r2SCAN shifted to the HSE06 gap gives tetragonal Ge2 O7 Tb2 in P4₁2₁2, No. 92 a RI at 589 nm (polarization ⊥ c) of 1.85 and a refractive index along the c axis at 589 nm of 1.83.
r2SCAN+rVV10 shifted to the HSE06 gap gives monoclinic C₁₂H₁₇ClFNO in P2₁, No. 4 a refractive index (589 nm, 46° from c) of 1.61, a refractive index nb at 589 nm of 1.73 and a principal refractive index at 589 nm (40° from a) of 1.77.